[Ce(C$_{10}$H$_{13}$N$_2$O$_8$)(H$_2$O)$_2$] = [Ce(C$_{10}$H$_{12}$N$_2$O$_8$)(H$_2$O)$_2$]⁻ + H⁺ in aqueous solution, ligand, in any protonation state: ethylenediaminetetraacetate; r2SCAN-D4/SMD//B3LYP-D4 with no outer waters and a literature proton hydration energy (remark: the same calculation in ωB97M-V/SMD missed its lab check; the method's mean absolute error on like measurements is 4.0 log units; Ce's f orbital was held fixed, which can move it by several kJ/mol); acid dissociation constant (pKa) at 25 °C: 1.6
[Mg(C$_2$O$_4$)(H$_2$O)$_4$] = [Mg(C$_2$O$_4$)(OH)(H$_2$O)$_3$]⁻ + H⁺ in aqueous solution, ligand, in any protonation state: oxalate; PBE0-D3(BJ)/SMD//B3LYP-D4 with no outer waters and a literature proton hydration energy (remark: the same calculation in ωB97M-V/SMD missed its lab check; the method's mean absolute error on like measurements is 4.1 log units); acid dissociation constant (pKa) at 25 °C: 16.3
[Ce(HSO$_4$)(H$_2$O)$_7$]³⁺(aq) ⇌ [Ce(SO$_4$)(H$_2$O)$_7$]²⁺(aq) + H⁺(aq), ligand, in any protonation state: sulfate; PBE0-D3(BJ)/SMD//B3LYP-D4 with 12 explicit outer waters (remark: the same calculation in ωB97M-V/SMD missed its lab check; the method's mean absolute error on like measurements is 2.2 log units); acid dissociation constant (pKa) at 25 °C: -6.9
ionization equilibrium [Sc(C$_6$H$_6$O$_7$)(H$_2$O)$_4$]⁺ ⇌ H⁺ + [Sc(C$_6$H$_5$O$_7$)(H$_2$O)$_4$] in aqueous media, ligand, in any protonation state: citrate; r2SCAN-D4/SMD//B3LYP-D4 with 12 explicit outer waters (remark: the same calculation in ωB97M-V/SMD missed its lab check; the method's mean absolute error on like measurements is 2.6 log units); acid dissociation constant (pKa) at 25 °C: 1.0
[Mn(C$_2$H$_6$O$_7$P$_2$)(H$_2$O)$_4$] = [Mn(C$_2$H$_5$O$_7$P$_2$)(H$_2$O)$_4$]⁻ + H⁺ in aqueous solution, ligand, in any protonation state: 1-hydroxyethane-1,1-diphosphonate; PBE0-D3(BJ)/SMD//B3LYP-D4 with no outer waters and a literature proton hydration energy (remark: the same calculation in ωB97M-V/SMD missed its lab check; the method's mean absolute error on like measurements is 4.1 log units); acid dissociation constant (pKa) at 25 °C: 8.7
the aqueous equilibrium [Zr(C2O4)(H2O)6]²⁺ ⇌ [Zr(C2O4)(OH)(H2O)4]⁺ + H2O + H⁺, ligand, in any protonation state: oxalate; ωB97M-V/C-PCM//B3LYP-D4 with no outer waters and a literature proton hydration energy (remark: the same calculation in ωB97M-V/SMD missed its lab check); acid dissociation constant (pKa) at 25 °C: -11.8
aqueous-phase conversion of [Cr(C$_6$H$_6$O$_7$)(H$_2$O)$_4$]⁺ to [Cr(C$_6$H$_5$O$_7$)(H$_2$O)$_3$] with release of H$_2$O and H⁺, ligand, in any protonation state: citrate; PBE0-D3(BJ)/SMD//B3LYP-D4 with no outer waters and a literature proton hydration energy (remark: the same calculation in ωB97M-V/SMD missed its lab check; the method's mean absolute error on like measurements is 4.1 log units); acid dissociation constant (pKa) at 25 °C: -4.4
the aqueous equilibrium [Cu(NO3)(H2O)5]⁺ ⇌ [Cu(NO3)(OH)(H2O)4] + H⁺, ligand, in any protonation state: nitrate; PBE0-D3(BJ)/SMD//B3LYP-D4 with no outer waters and a literature proton hydration energy (remark: the same calculation in ωB97M-V/SMD missed its lab check; the method's mean absolute error on like measurements is 4.1 log units); acid dissociation constant (pKa) at 25 °C: 8.0
reaction of [GeF(H$_2$O)$_2$]⁺ with H$_2$O in water to give [GeF(OH)(H$_2$O)$_2$] and H⁺; PBE0-D3(BJ)/SMD//B3LYP-D4 with no outer waters and a literature proton hydration energy (remark: the same calculation in ωB97M-V/SMD missed its lab check; the method's mean absolute error on like measurements is 4.1 log units); acid dissociation constant (pKa) at 25 °C: -0.9
the aqueous equilibrium [Au(C3H3O4)(OH)]⁻ ⇌ [Au(C3H2O4)(OH)]²⁻ + H⁺, ligand, in any protonation state: malonate; PBE0-D3(BJ)/SMD//B3LYP-D4 with no outer waters and a literature proton hydration energy (remark: the same calculation in ωB97M-V/SMD missed its lab check; the method's mean absolute error on like measurements is 4.1 log units); acid dissociation constant (pKa) at 25 °C: 11.1
reaction of [Bi(SO$_4$)(H$_2$O)$_6$]⁺ with H$_2$O in water to give [Bi(SO$_4$)(OH)(H$_2$O)$_6$] and H⁺, ligand, in any protonation state: sulfate; ωB97M-V/SMD//B3LYP-D4 with 12 explicit outer waters (remark: this method missed its lab check; the method's mean absolute error on like measurements is 1.6 log units); acid dissociation constant (pKa) at 25 °C: 2.2; standard Gibbs free energy of reaction at 25 °C: 12.6 kJ mol⁻¹
reaction [Pb(HSO$_4$)(H$_2$O)$_5$]⁺ ⇌ [Pb(SO$_4$)(H$_2$O)$_3$] + 2 H$_2$O + H⁺ in aqueous solution, ligand, in any protonation state: sulfate; DLPNO-CCSD(T)/CBS//B3LYP-D4 plus ωB97M-V/SMD solvation with no outer waters and a literature proton hydration energy (remark: the same calculation in ωB97M-V/SMD missed its lab check; the method's mean absolute error on like measurements is 4.4 log units); acid dissociation constant (pKa) at 25 °C: -3.8
[TiO(C$_2$H$_3$O$_2$)$_2$(H$_2$O)$_2$] = [Ti(C$_2$H$_3$O$_2$)$_2$(OH)$_3$]⁻ + H⁺ in aqueous solution, ligand, in any protonation state: acetate; PBE0-D3(BJ)/SMD//B3LYP-D4 with 12 explicit outer waters (remark: the same calculation in ωB97M-V/SMD missed its lab check; the method's mean absolute error on like measurements is 2.2 log units); acid dissociation constant (pKa) at 25 °C: 2.3
acid dissociation [CeCl2(H2O)6]²⁺ ⇌ [CeCl2(OH)(H2O)4]⁺ + H2O + H⁺ in water; PBE0-D3(BJ)/SMD//B3LYP-D4 with no outer waters and a literature proton hydration energy (remark: the same calculation in ωB97M-V/SMD missed its lab check; the method's mean absolute error on like measurements is 4.1 log units); acid dissociation constant (pKa) at 25 °C: -5.5
reaction [Zr(C$_2$H$_5$NO$_2$)(OH)$_2$(H$_2$O)$_4$]²⁺ ⇌ [Zr(C$_2$H$_4$NO$_2$)(OH)$_2$(H$_2$O)$_3$]⁺ + H$_2$O + H⁺ in aqueous solution, ligand, in any protonation state: glycinate; LC-ωPBE-D3(BJ)/SMD//B3LYP-D4 with no outer waters and a literature proton hydration energy (remark: the same calculation in ωB97M-V/SMD missed its lab check; the method's mean absolute error on like measurements is 4.1 log units); acid dissociation constant (pKa) at 25 °C: -0.7
aqueous-phase conversion of [Ce(C$_2$H$_6$O$_7$P$_2$)(OH)(H$_2$O)$_5$]⁺ to [Ce(C$_2$H$_5$O$_7$P$_2$)(OH)(H$_2$O)$_4$] with release of H$_2$O and H⁺, ligand, in any protonation state: 1-hydroxyethane-1,1-diphosphonate; PBE0-D3(BJ)/SMD//B3LYP-D4 with no outer waters and a literature proton hydration energy (remark: the same calculation in ωB97M-V/SMD missed its lab check; the method's mean absolute error on like measurements is 4.1 log units); acid dissociation constant (pKa) at 25 °C: 3.3
ionization equilibrium [Ba(H$_3$SiO$_4$)(H$_2$O)$_8$]⁺ ⇌ H⁺ + [Ba(H$_2$SiO$_4$)(H$_2$O)$_8$] in aqueous media, ligand, in any protonation state: silicate; PBE0-D3(BJ)/SMD//B3LYP-D4 with no outer waters and a literature proton hydration energy (remark: the same calculation in ωB97M-V/SMD missed its lab check; the method's mean absolute error on like measurements is 4.1 log units); acid dissociation constant (pKa) at 25 °C: 16.9
[Rh(NH$_3$)(H$_2$O)$_5$]³⁺(aq) ⇌ [Rh(NH$_3$)(OH)(H$_2$O)$_4$]²⁺(aq) + H⁺(aq); ωB97M-V/SMD//B3LYP-D4 with no outer waters and a literature proton hydration energy (remark: this method missed its lab check; the method's mean absolute error on like measurements is 4.1 log units); acid dissociation constant (pKa) at 25 °C: -4.9; standard Gibbs free energy of reaction at 25 °C: -28.0 kJ mol⁻¹
reaction [Pb(C$_2$H$_7$NO)(H$_2$O)$_4$]²⁺ ⇌ [Pb(C$_2$H$_7$NO)(OH)]⁺ + 3 H$_2$O + H⁺ in aqueous solution, ligand, in any protonation state: ethanolamine; PBE0-D3(BJ)/SMD//B3LYP-D4 with no outer waters and a literature proton hydration energy (remark: the same calculation in ωB97M-V/SMD missed its lab check; the method's mean absolute error on like measurements is 4.1 log units); acid dissociation constant (pKa) at 25 °C: 6.4
proton dissociation step [Cu(C$_2$H$_3$N$_3$)$_2$(H$_2$O)$_3$]^2+ <=> [Cu(C$_2$H$_2$N$_3$)(C$_2$H$_3$N$_3$)(H$_2$O)$_3$]^+ + H^+ in water, ligand, in any protonation state: 1,2,4-triazole; r2SCAN-D4/SMD//B3LYP-D4 with 12 explicit outer waters (remark: the same calculation in ωB97M-V/SMD missed its lab check; the method's mean absolute error on like measurements is 2.6 log units); acid dissociation constant (pKa) at 25 °C: 1.8
the aqueous equilibrium [Zr(C6H6O7)(H2O)5]²⁺ ⇌ [Zr(C6H5O7)(H2O)5]⁺ + H⁺, ligand, in any protonation state: citrate; PBE0-D3(BJ)/SMD//B3LYP-D4 with 12 explicit outer waters (remark: the same calculation in ωB97M-V/SMD missed its lab check; the method's mean absolute error on like measurements is 2.2 log units); acid dissociation constant (pKa) at 25 °C: -1.4
[Y(NH$_2$OH)(H$_2$O)$_7$]³⁺(aq) ⇌ [Y(NH$_2$O)(H$_2$O)$_6$]²⁺(aq) + H$_2$O(aq) + H⁺(aq), ligand, in any protonation state: hydroxylamine; ωB97M-V/SMD//B3LYP-D4 with 12 explicit outer waters (remark: this method missed its lab check; the method's mean absolute error on like measurements is 1.6 log units); acid dissociation constant (pKa) at 25 °C: 8.0; standard Gibbs free energy of reaction at 25 °C: 45.7 kJ mol⁻¹
ionization equilibrium [Mn(C$_3$H$_3$O$_4$)(H$_2$O)$_4$]⁺ ⇌ H⁺ + [Mn(C$_3$H$_2$O$_4$)(H$_2$O)$_4$] in aqueous media, ligand, in any protonation state: malonate; PBE0-D3(BJ)/SMD//B3LYP-D4 with 12 explicit outer waters (remark: the same calculation in ωB97M-V/SMD missed its lab check; the method's mean absolute error on like measurements is 2.2 log units); acid dissociation constant (pKa) at 25 °C: 1.2
reaction [Y(C$_3$H$_3$O$_4$)(H$_2$O)$_7$]²⁺ ⇌ [Y(C$_3$H$_2$O$_4$)(H$_2$O)$_5$]⁺ + 2 H$_2$O + H⁺ in aqueous solution, ligand, in any protonation state: malonate; r2SCAN-D4/SMD//B3LYP-D4 with no outer waters and a literature proton hydration energy (remark: the same calculation in ωB97M-V/SMD missed its lab check; the method's mean absolute error on like measurements is 4.0 log units); acid dissociation constant (pKa) at 25 °C: 1.1
the aqueous equilibrium [Sn(C2H8NO)(OH)(H2O)3]²⁺ ⇌ [Sn(C2H7NO)(OH)(H2O)]⁺ + 2 H2O + H⁺, ligand, in any protonation state: ethanolamine; DLPNO-CCSD(T)/CBS//B3LYP-D4 plus ωB97M-V/SMD solvation with no outer waters and a literature proton hydration energy (remark: the same calculation in ωB97M-V/SMD missed its lab check; the method's mean absolute error on like measurements is 4.4 log units); acid dissociation constant (pKa) at 25 °C: -1.9
[Zr(C$_2$H$_3$O$_2$)$_2$(OH)$_2$(H$_2$O)] = [Zr(C$_2$H$_3$O$_2$)$_2$(OH)$_3$]⁻ + H⁺ in aqueous solution, ligand, in any protonation state: acetate; r2SCAN-D4/SMD//B3LYP-D4 with no outer waters and a literature proton hydration energy (remark: the same calculation in ωB97M-V/SMD missed its lab check; the method's mean absolute error on like measurements is 4.0 log units); acid dissociation constant (pKa) at 25 °C: 5.8
the aqueous equilibrium [Sc(C2H5NO2)(OH)(H2O)4]²⁺ ⇌ [Sc(C2H4NO2)(OH)(H2O)4]⁺ + H⁺, ligand, in any protonation state: glycinate; r2SCAN-D4/SMD//B3LYP-D4 with no outer waters and a literature proton hydration energy (remark: the same calculation in ωB97M-V/SMD missed its lab check; the method's mean absolute error on like measurements is 4.0 log units); acid dissociation constant (pKa) at 25 °C: 4.4
[Sc(NH$_2$OH)(H$_2$O)$_6$]³⁺(aq) ⇌ [Sc(NH$_2$O)(H$_2$O)$_5$]²⁺(aq) + H$_2$O(aq) + H⁺(aq), ligand, in any protonation state: hydroxylamine; DLPNO-CCSD(T)/CBS//B3LYP-D4 plus ωB97M-V/SMD solvation with no outer waters and a literature proton hydration energy (remark: the same calculation in ωB97M-V/SMD missed its lab check; the method's mean absolute error on like measurements is 4.4 log units); acid dissociation constant (pKa) at 25 °C: -2.8
[SnCl$_2$(H$_2$O)] = [SnCl$_2$(OH)]⁻ + H⁺ in aqueous solution; ωB97M-V/SMD//B3LYP-D4 with 12 explicit outer waters (remark: this method missed its lab check; the method's mean absolute error on like measurements is 1.6 log units); acid dissociation constant (pKa) at 25 °C: 3.5; standard Gibbs free energy of reaction at 25 °C: 19.9 kJ mol⁻¹
the aqueous equilibrium [MoO2(C3H3O4)2(H2O)] ⇌ [MoO2(C3H2O4)(C3H3O4)(H2O)]⁻ + H⁺, ligand, in any protonation state: malonate; r2SCAN-D4/SMD//B3LYP-D4 with no outer waters and a literature proton hydration energy (remark: the same calculation in ωB97M-V/SMD missed its lab check; the method's mean absolute error on like measurements is 4.0 log units); acid dissociation constant (pKa) at 25 °C: -4.3
ionization equilibrium [Y(C$_3$H$_2$O$_4$)(H$_2$O)$_5$]⁺ ⇌ H⁺ + [Y(C$_3$H$_2$O$_4$)(OH)(H$_2$O)$_4$] in aqueous media, ligand, in any protonation state: malonate; r2SCAN-D4/SMD//B3LYP-D4 with 12 explicit outer waters (remark: the same calculation in ωB97M-V/SMD missed its lab check; the method's mean absolute error on like measurements is 2.6 log units); acid dissociation constant (pKa) at 25 °C: 7.2
proton dissociation step [Au(C$_2$H$_4$O$_2$)(OH)(H$_2$O)$_2$]^2+ <=> [Au(C$_2$H$_3$O$_2$)(OH)(H$_2$O)$_2$]^+ + H^+ in water, ligand, in any protonation state: acetate; r2SCAN-D4/SMD//B3LYP-D4 with no outer waters and a literature proton hydration energy (remark: the same calculation in ωB97M-V/SMD missed its lab check; the method's mean absolute error on like measurements is 4.0 log units); acid dissociation constant (pKa) at 25 °C: -10.9